Simulation summary

PET-OMAD-S+D3(BJ) (machine-learned potential) run on CdI2-type SiS2 (P-3m1) finished: mean lattice thermal conductivity at 300 K = 31.10 W/(m K), lattice thermal conductivity across the c axis at 300 K = 44.43 W/(m K), lattice thermal conductivity along the c axis at 300 K = 4.444 W/(m K), mean lattice thermal conductivity at 300 K with a single isotope of each element = 31.68 W/(m K)
DFT-r2SCAN run on InPtZr₆ (No. 200) finished: density of states within about 0.2 eV of the Fermi level = 1.081 states/eV per atom
DFT-r2SCAN run on Nb₃ZrCN₃ (No. 38) finished: lattice constant a = 3.176 Å, lattice constant b = 8.988 Å, lattice constant c = 6.327 Å, density = 7.797 g/cm³, mean distance to the nearest neighbour = 2.179 Å
DFT-PBEsol run on MgAuPd (No. 107) finished: density of states within about 0.2 eV of the Fermi level = 0.340 states/eV per atom, mean Fermi velocity = 7.967 10⁵ m/s, Drude plasma energy (mean over directions) = 6.360 eV, Drude plasma energy (in the basal plane) = 6.007 eV, Drude plasma energy (along c) = 7.014 eV, resistivity times mean free path, ρλ (mean over directions) = 10.90 10⁻¹⁶ Ω m²
DFT-PBEsol run on AlGaK₂O₄ (No. 10) finished: static permittivity = 11.0
PET-MAD-S 1.6 (machine-learned potential) run on Al₃In₃P₅Sb (No. 156) finished: lowest optical phonon at the zone centre (negative if imaginary) = 31.27 cm⁻¹
rVV10 run on Cu₂TeCl₆ (No. 148) finished: mean electron mass = 0.74 m_e
PET-OMAD-S (machine-learned potential) run on ordered GeS₀.₈Se₀.₂ (No. 166) finished: bulk modulus = 70 GPa